TASK predicts that Y6WO12 (R-3) has a hole mass (harmonic mean over directions) of 2.226 m_e.
PBEsol+SOC predicts that NiO (R-3m) (-0.75% uniaxial strain along [1-100]) (remark: doubtful) has a hole mass (harmonic mean over directions) of 0.909 m_e. Experiment gives unstrained NiO (rocksalt, Fm-3m) a hole mass of 6 m_e.
r²SCAN predicts that pyrochlore In2Si2O7 has a hole mass (harmonic mean over directions) of 1.632 m_e.
SCAN+rVV10 predicts that CuCN (P6mm) (-1.2% biaxial strain in the (11-20) plane) has a hole mass (harmonic mean over directions) of 1.978 m_e, an energy relative to the unstrained cell of 5.545 meV/atom and a mean in-plane stress, positive in tension of -4.870 GPa.
PBEsol predicts that CaAt2 (P-3m1) (+3% biaxial strain in the (0001) plane) has a hole mass (harmonic mean over directions) of 0.568 m_e.
r²SCAN+D3(BJ) predicts that NbOBr3 (Aem2) (remark: doubtful) has a hole mass (harmonic mean over directions) of 1.823 m_e.
TASK predicts that HfZr2S4Se2 (P-3m1) has a hole mass (harmonic mean over directions) of 0.385 m_e and a median energy of the optical transitions of 5.266 eV.
PBEsol predicts that BaCu2O2 (I41/amd) (+1% uniaxial strain along [100]) has a hole mass (harmonic mean over directions) of 0.843 m_e, an energy relative to the unstrained cell of 0.288 meV/atom and a uniaxial stress, positive in tension of 0.731 GPa.
r²SCAN+D3(BJ) gives C2N2Se3 (Pnma) (under 3 GPa pressure) (remark: doubtful) a hole mass (harmonic mean over directions) of 1.710 m_e.
r²SCAN+D3(BJ) gives C5H5NO (P41212) (under 4 GPa pressure) a hole mass (harmonic mean over directions) of 2.456 m_e.
PBEsol+D3(BJ) gives wurtzite CdSe (+6.75% shear deformation between [11-20] and [0001]) a hole mass (harmonic mean over directions) of 0.191 m_e, an energy relative to the unstrained cell of 3.828 meV/atom and a shear stress of 0.664 GPa. In the lab, unstrained CdSe (P63mc) shows a hole mass of 0.6 m_e (density-of-states).
r²SCAN predicts that Pb2MnWO6 (C2/m) (remark: doubtful) has a hole mass (harmonic mean over directions) of 0.858 m_e.
r²SCAN+rVV10 predicts that CSe2 (Cmce) has a hole mass (harmonic mean over directions) of 1.053 m_e.
TASK predicts that COS (R3m) (+2% (10-10) biaxial strain, out-of-plane dimension fixed) (remark: doubtful) has a hole mass (harmonic mean over directions) of 5.361 m_e.
MGGAC predicts that AgScSe2 (P3m1) has a hole mass (harmonic mean over directions) of 0.429 m_e.
r²SCAN gives SrZrO3 (Cmcm) (remark: doubtful) a hole mass (harmonic mean over directions) of 1.821 m_e.
GLLB-SC gives Mo2O2ICl7 (P1) (at 2 GPa) (remark: doubtful) a hole mass (harmonic mean over directions) of 2.390 m_e.
mTASK predicts that Ag2InAsTe4 (I-4) has a hole mass (harmonic mean over directions) of 0.757 m_e.
r²SCAN gives BaAg2SiSe2Te2 (Fmm2) a hole mass (harmonic mean over directions) of 0.413 m_e.
PBEsol predicts that Mg5ZnS4Te2 (P3m1) has a hole mass (harmonic mean over directions) of 0.444 m_e, a shear modulus (Hill average) of 13.81 GPa, a Young's modulus (Hill average) of 37.92 GPa, an elastic constant C11 of 71.76 GPa and an elastic constant C12 of 39.44 GPa.
MS-B86bl gives PdTe2Br6 (P-1) (under 6 GPa pressure) a hole mass (harmonic mean over directions) of 0.594 m_e.
r²SCAN predicts that Zn2TiTe4 (I-42m) has a hole mass (harmonic mean over directions) of 0.498 m_e.
r²SCAN-L gives a free-standing 2D crystal of Zr2S3Se a hole mass (harmonic mean over directions) of 0.263 m_e.
r²SCAN predicts that Ba3Mg4Zn2Sb6 (P31m) ([11-20] axis strained uniaxially by -0.8%) has a hole mass (harmonic mean over directions) of 0.217 m_e, an energy relative to the unstrained cell of 0.430 meV/atom and a uniaxial stress, positive in tension of -0.528 GPa.